Simulation summary

r2SCAN on HSE06 geometries run on α-quartz SiO2 in P3221, B on Si's site next to Zr on Si's site, charge 0, spin 1/2, about C1 symmetry, nucleus: O with 1 B at 1.48 Å and 1 Zr at 2.06 Å, with the most spin (remark: in a test radical the isotropic part was over 25% off the all-electron value) finished: ¹⁷O hyperfine coupling (A_xx + A_yy + A_zz)/3 = -82.3 MHz, anisotropic ¹⁷O hyperfine coupling constant b (A∥ = a + 2b) = -90.9 MHz
r2SCAN on HSE06 geometries run on HfZrO4 in Pc, Rh on Hf's site, polar orthorhombic phase, Hf and Zr in alternate (001) planes, charge 0, spin 1/2, about C1 symmetry, nucleus: O with 1 Hf at 2.02 Å and 2 Zr at 2.02 to 2.13 Å, 2.81 Å from the atom with the most spin (remark: in a test radical the isotropic part was over 25% off the all-electron value) finished: ¹⁷O hyperfine coupling (A_xx + A_yy + A_zz)/3 = -7.57 MHz, anisotropic ¹⁷O hyperfine coupling constant b (A∥ = a + 2b) = -2.82 MHz
DD-PBE0 on HSE06 geometries run on corundum (Al₂O₃), pair made of Ga replacing Al and C replacing O (Ga_Al–C_O), charge +1, spin 1/2, about C1 symmetry, nucleus: O with 4 Al at 1.85 to 2.17 Å, 2.5 Å from the atom with the most spin (remark: this charge is never the stable one) finished: ¹⁷O hyperfine coupling (A_xx + A_yy + A_zz)/3 = -29.0 MHz, anisotropic ¹⁷O hyperfine coupling constant b (A∥ = a + 2b) = -9.61 MHz, ¹⁷O quadrupole coupling constant = 2.08 MHz, net spin within the atom's Voronoi cell = 0.058 electrons
HSE06 run on MgO in Fm-3m, Ga on Mg's site next to Sc on Mg's site, charge +1, spin 1/2, about C2v symmetry, nucleus: O with 5 Mg at 2.07 to 2.13 Å and 1 Ga at 2.17 Å, 2.17 Å from the atom with the most spin, mean of 2 alike (remark: this charge is never the stable one) finished: ¹⁷O hyperfine coupling (A_xx + A_yy + A_zz)/3 = -119 MHz, anisotropic ¹⁷O hyperfine coupling constant b (A∥ = a + 2b) = -11.9 MHz, ¹⁷O quadrupole coupling constant = -1.19 MHz, EFG asymmetry parameter η = 0.07, net spin within the atom's Voronoi cell = 0.082 electrons, s-orbital spin population in the atom's PAW sphere = 0.013 electrons
HSE06 run on monoclinic HfO2 in P21/c, Se on O's site, charge +1, spin 1/2, on the O site with 3 Hf at a mean 2.08 Å, about C1 symmetry, nucleus: O with 4 Hf at 2.13 to 2.32 Å, 2.93 Å from the atom with the most spin (remark: this charge is never the stable one) finished: ¹⁷O hyperfine coupling (A_xx + A_yy + A_zz)/3 = -9.62 MHz, anisotropic ¹⁷O hyperfine coupling constant b (A∥ = a + 2b) = -2.91 MHz, ¹⁷O quadrupole coupling constant = -1.03 MHz, EFG asymmetry parameter η = 0.48, net spin within the atom's Voronoi cell = 0.019 electrons, s-orbital spin population in the atom's PAW sphere = 0.001 electrons
r2SCAN on HSE06 geometries run on rutile O₂Ti in P4₂/mnm, Os replacing Ti (Os_Ti), charge +2, spin 1, about C2h symmetry, nucleus: O with 1 Os at 1.90 Å and 2 Ti at 2.07 Å, 1.9 Å from the atom with the most spin, mean of 2 alike (remark: in a test radical the isotropic part was over 25% off the all-electron value) finished: ¹⁷O hyperfine coupling (A_xx + A_yy + A_zz)/3 = -2.97 MHz, anisotropic ¹⁷O hyperfine coupling constant b (A∥ = a + 2b) = -5.44 MHz
r2SCAN on HSE06 geometries run on m-O₂Zr, pair made of F at an interstitial site and Nb replacing Zr (Fᵢ–Nb_Zr), charge +1, spin 1/2, about C1 symmetry, nucleus: O with 3 Zr at 2.07 to 2.17 Å and 1 O at 2.25 Å, 2.25 Å from the atom with the most spin (remark: a lower, rearranged state exists; in a test radical the isotropic part was over 25% off the all-electron value) finished: ¹⁷O hyperfine coupling (A_xx + A_yy + A_zz)/3 = -54.2 MHz, anisotropic ¹⁷O hyperfine coupling constant b (A∥ = a + 2b) = -32.6 MHz
r2SCAN on HSE06 geometries run on hexagonal La2O3 in P-3m1, Sb on La's site, charge +1, spin 1/2, about C3v symmetry, nucleus: O with 1 Sb at 1.99 Å and 3 La at 2.53 to 2.66 Å, 1.99 Å from the atom with the most spin, mean of 3 alike (remark: this charge is never the stable one; in a test radical the isotropic part was over 25% off the all-electron value) finished: ¹⁷O hyperfine coupling (A_xx + A_yy + A_zz)/3 = -62.5 MHz, anisotropic ¹⁷O hyperfine coupling constant b (A∥ = a + 2b) = -25.1 MHz
HSE06 run on cubic diamond (C), pair made of O at a substitutional site and B at a substitutional site (O_C–B_C), charge 0, spin 1/2, about Cs symmetry, nucleus: O with 2 C at 1.48 Å and 1 B at 1.58 Å, part of the defect, 2.1 Å from the atom with the most spin finished: ¹⁷O hyperfine coupling (A_xx + A_yy + A_zz)/3 = -165 MHz, anisotropic ¹⁷O hyperfine coupling constant b (A∥ = a + 2b) = -13.3 MHz, ¹⁷O quadrupole coupling constant = 11.6 MHz, EFG asymmetry parameter η = 0.59, net spin within the atom's Voronoi cell = 0.091 electrons, s-orbital spin population in the atom's PAW sphere = 0.017 electrons
DD-PBE0 on HSE06 geometries run on rutile GeO₂, Zn replacing Ge (Zn_Ge), charge -1, spin 1/2, about D2h symmetry, nucleus: O with 2 Ge at 1.80 Å and 1 Zn at 2.02 Å, 2.02 Å from the atom with the most spin, mean of 2 alike finished: ¹⁷O hyperfine coupling (A_xx + A_yy + A_zz)/3 = 7.19 MHz, anisotropic ¹⁷O hyperfine coupling constant b (A∥ = a + 2b) = 0.14 MHz, ¹⁷O quadrupole coupling constant = 7.00 MHz, net spin within the atom's Voronoi cell = -0.004 electrons
DD-PBE0 on HSE06 geometries run on tetragonal O₃SrTi, Ag replacing Ti (Ag_Ti), charge -2, spin 1/2, about Ci symmetry, nucleus: O with 1 Ti at 1.80 Å, 1 Ag at 2.15 Å and 3 Sr at 2.53 to 2.98 Å, 2.15 Å from the atom with the most spin, mean of 2 alike (remark: some of the distortion may be the host's own) finished: ¹⁷O hyperfine coupling (A_xx + A_yy + A_zz)/3 = -42.3 MHz, anisotropic ¹⁷O hyperfine coupling constant b (A∥ = a + 2b) = -11.3 MHz, ¹⁷O quadrupole coupling constant = -1.89 MHz, net spin within the atom's Voronoi cell = 0.066 electrons
HSE06 run on ZrSiO4 in I41/amd, La on Zr's site, charge 0, spin 1/2, about C1 symmetry, nucleus: O with 1 Si at 1.59 Å, 1 Zr at 2.13 Å and 1 La at 2.46 Å, 2.43 Å from the atom with the most spin (remark: the defect's images may have set the spin's place) finished: ¹⁷O hyperfine coupling (A_xx + A_yy + A_zz)/3 = -5.04 MHz, anisotropic ¹⁷O hyperfine coupling constant b (A∥ = a + 2b) = -15.4 MHz, ¹⁷O quadrupole coupling constant = 3.50 MHz, EFG asymmetry parameter η = 0.58, net spin within the atom's Voronoi cell = 0.085 electrons, s-orbital spin population in the atom's PAW sphere = 0.001 electrons
HSE06 run on HfO₄Si in I4₁/amd, pair made of Ti replacing Hf and Al replacing Si (Ti_Hf–Al_Si), charge +1, spin 1, about C1 symmetry, nucleus: O with 1 Si at 1.62 Å and 2 Hf at 2.11 to 2.35 Å, 2.71 Å from the atom with the most spin finished: ¹⁷O hyperfine coupling (A_xx + A_yy + A_zz)/3 = -3.54 MHz, anisotropic ¹⁷O hyperfine coupling constant b (A∥ = a + 2b) = -4.15 MHz, ¹⁷O quadrupole coupling constant = 3.13 MHz, EFG asymmetry parameter η = 0.74, net spin within the atom's Voronoi cell = 0.044 electrons, s-orbital spin population in the atom's PAW sphere = 0.001 electrons
DD-PBE0 on HSE06 geometries run on GaInO₄Zn in P2/m, Au replacing Ga (Au_Ga), Ga and Zn ordered in rows, charge -1, spin 1/2, about Cs symmetry, nucleus: O with 1 Au at 2.07 Å and 3 In at 2.17 to 2.21 Å, 2.07 Å from the atom with the most spin finished: ¹⁷O hyperfine coupling (A_xx + A_yy + A_zz)/3 = -41.3 MHz, anisotropic ¹⁷O hyperfine coupling constant b (A∥ = a + 2b) = -12.7 MHz, ¹⁷O quadrupole coupling constant = -3.20 MHz, net spin within the atom's Voronoi cell = 0.078 electrons
DD-PBE0 on HSE06 geometries run on cubic O₃Y₂ in Ia3̄, Zn replacing Y (Zn_Y), charge +2, spin 3/2, on the Y site with 6 O at a mean 2.28 Å, about C3 symmetry, nucleus: O with 4 Y at 2.24 to 2.35 Å, 2.73 Å from the atom with the most spin, mean of 3 alike (remark: a lower, rearranged state exists; the ground state is unsure) finished: ¹⁷O hyperfine coupling (A_xx + A_yy + A_zz)/3 = -3.67 MHz, anisotropic ¹⁷O hyperfine coupling constant b (A∥ = a + 2b) = -4.26 MHz, ¹⁷O quadrupole coupling constant = -1.69 MHz, net spin within the atom's Voronoi cell = 0.074 electrons
PBEsol on HSE06 geometries run on rutile O₂Sn in P4₂/mnm, pair made of N replacing O and F replacing O (N_O–F_O), charge +1, spin 1/2, about C2v symmetry, nucleus: O with 3 Sn at 2.01 to 2.06 Å, 3.27 Å from the atom with the most spin, mean of 2 alike finished: ¹⁷O hyperfine coupling (A_xx + A_yy + A_zz)/3 = 1.27 MHz, anisotropic ¹⁷O hyperfine coupling constant b (A∥ = a + 2b) = 0.17 MHz, ¹⁷O quadrupole coupling constant = 6.27 MHz, net spin within the atom's Voronoi cell = -0.003 electrons